RhSn4 (I4_1/acd)
functional: SG4
remark: doubtful
electronic DOS in a window of about ±0.4 eV centered on the Fermi energy: 0.386 states/eV per atom

Au4In3Sn3 (P3m1), point defect Ag_Au (site 1 of 4), site fraction 1/12
functional: HSEsol
electronic DOS in a window of about ±0.4 eV centered on the Fermi energy: 0.312 states/eV per atom

Ca6ZnGa (I4/mmm)
functional: PBEsol
remark: doubtful: it relaxed to a cell whose proportions differ from the given one's by over 8%
electronic DOS in a window of about ±0.4 eV centered on the Fermi energy: 0.852 states/eV per atom

Hf4Ti3C2N5 (R3m), point defect P_N (site 2 of 5), 6.67% P doping
functional: HSE06
electronic DOS in a window of about ±0.4 eV centered on the Fermi energy: 0.252 states/eV per atom

PtCu3 (Pm-3m), point defect Va_Cu^{0}, calculated in a cell of 32 atoms
functional: r2SCAN
electronic DOS in a window of about ±0.4 eV centered on the Fermi energy: 0.473 states/eV per atom

chromium (Im-3m), point defect Cr_i^{0}, calculated in a cell of 32 atoms
functional: r2SCAN
electronic DOS in a window of about ±0.4 eV centered on the Fermi energy: 0.731 states/eV per atom

Sc5CO5 (C2/m), neutral Sc interstitial, 33-atom cell
functional: r2SCAN
electronic DOS in a window of about ±0.4 eV centered on the Fermi energy: 0.238 states/eV per atom

GdV2O4 (I4_1/amd), point defect La_Gd, site fraction 1/4
functional: PBEsol
remark: not the ground state
electronic DOS in a window of about ±0.4 eV centered on the Fermi energy: 0.579 states/eV per atom
electron spin polarization in an energy window around E_F: 15.00 %
total spin moment per cell: 36.71 μB
largest local magnetic moment (spin contribution): 6.804 μB

hexagonal titanium diboride, point defect Bi_Ti, site fraction 1/8
functional: optB88-vdW
electronic DOS in a window of about ±0.4 eV centered on the Fermi energy: 0.231 states/eV per atom

Hf2Nb2CoNiGe4 (Cm)
functional: r2SCAN
electronic DOS in a window of about ±0.4 eV centered on the Fermi energy: 0.526 states/eV per atom
mixing energy relative to HfNbNiGe2 and HfNbCoGe2 in the C2/m structure: 4.198 meV/atom

Ba2InGa3Ge4 (P-4m2), point defect Zn_In, site fraction 1/4
functional: HSE12s
electronic DOS in a window of about ±0.4 eV centered on the Fermi energy: 0.272 states/eV per atom

ScTaRuIr (F-43m)
functional: r2SCAN+SOC
electronic DOS in a window of about ±0.4 eV centered on the Fermi energy: 0.788 states/eV per atom

BaAg4As2 (P4_2/mnm)
functional: vdW-DF2
electronic DOS in a window of about ±0.4 eV centered on the Fermi energy: 0.237 states/eV per atom

TiIr2Ga (I4/mmm), point defect Ir_Ga^{0}, calculated in a cell of 32 atoms
functional: r2SCAN+SOC
electronic DOS in a window of about ±0.4 eV centered on the Fermi energy: 0.332 states/eV per atom

Ga2SnBi2 (I4/mmm)
functional: HSE12s
electronic DOS in a window of about ±0.4 eV centered on the Fermi energy: 0.473 states/eV per atom

BaNiRuGe2 (I-4m2), point defect Ru_Ni^{0}, calculated in a cell of 25 atoms
functional: HISS
electronic DOS in a window of about ±0.4 eV centered on the Fermi energy: 0.280 states/eV per atom

Ti3NbCo8 (Cm)
functional: PBEsol
remark: doubtful: it relaxed to a cell whose proportions differ from the given one's by over 8%
electronic DOS in a window of about ±0.4 eV centered on the Fermi energy: 1.414 states/eV per atom

Sr3ZnN (R-3m)
functional: HSEsol
electronic DOS in a window of about ±0.4 eV centered on the Fermi energy: 0.568 states/eV per atom

Ta2W3Mo4 (P-3m1)
functional: r2SCAN
electronic DOS in a window of about ±0.4 eV centered on the Fermi energy: 0.390 states/eV per atom

Fe2AlSi (P4/mmm)
functional: r2SCAN
electronic DOS in a window of about ±0.4 eV centered on the Fermi energy: 0.813 states/eV per atom

CaCuBi (P4/nmm)
functional: r2SCAN
electronic DOS in a window of about ±0.4 eV centered on the Fermi energy: 0.119 states/eV per atom

NbWSe4 (Pmma)
functional: r2SCAN+D3(BJ)
electronic DOS in a window of about ±0.4 eV centered on the Fermi energy: 0.437 states/eV per atom
VRH shear modulus G: 32.39 GPa
polycrystalline Young's modulus (Hill): 80.31 GPa
isotropic Poisson ratio (VRH): 0.240

Au5Cu4Ga2 (C2/m)
functional: PBEsol
electronic DOS in a window of about ±0.4 eV centered on the Fermi energy: 0.285 states/eV per atom
VRH shear modulus G: 27.48 GPa
polycrystalline Young's modulus (Hill): 77.72 GPa
isotropic Poisson ratio (VRH): 0.414
polycrystalline longitudinal sound velocity: 3.634 km s⁻¹
shear sound speed (polycrystalline): 1.393 km s⁻¹

Ca2Pt3InGa4 (P-4m2), point defect Ca_Ga^{0} (site 2 of 3), calculated in a cell of 30 atoms
functional: PBEsol
electronic DOS in a window of about ±0.4 eV centered on the Fermi energy: 0.441 states/eV per atom